Within GGA-PBEsol, Ca2Mg3Ga [R-3m] is found to have an energy of formation of -0.21 eV per atom.
ordered Ta0.75Nb1.25N3 [Pm, No. 6] was studied in r²SCAN, where its energy of formation equals -1.18 eV per atom.
ordered InP0.25As0.75 [R-3m, No. 166] was studied in r²SCAN (remark: doubtful: it includes the strain energy of another functional's geometry), where its energy of formation equals -0.13 eV per atom.
Y3RuAl3Sn2 [P-62m, No. 189] was studied in HSE (remark: doubtful: it includes the strain energy of another functional's geometry), where its energy of formation equals -0.81 eV per atom.
Within GGA-PBEsol, CoCuAl2 [Fm-3m, No. 225] is found to have an energy of formation of -0.38 eV per atom.
Hf2TiN2 [C2/m, No. 12] was studied in DFT-LDA (remark: doubtful: it includes the strain energy of another functional's geometry), where its energy of formation equals -1.82 eV per atom.
Sr2Pd3ZnAl2Ga2 [I212121] was studied in BEEF-vdW (remark: doubtful: it includes the strain energy of another functional's geometry), where its energy of formation equals -0.59 eV per atom.
CsPb2F5 [I4/mmm, No. 139] was studied in HSE, where its energy of formation equals -2.48 eV per atom.
K4MgCdSn2 [P-6m2, No. 187] was studied in GGA-PBEsol, where its energy of formation equals -0.18 eV per atom.
Within GGA-PBEsol, LaAl2SnSi [Cmcm, No. 63] is found to have an energy of formation of -0.31 eV per atom.
Within r²SCAN, TaIrCu4 [F-43m, No. 216] is found to have an energy of formation of -0.17 eV per atom.
Within GGA-PBEsol, In2GaAl2As5 [C2, No. 5] is found to have an energy of formation of -0.31 eV per atom.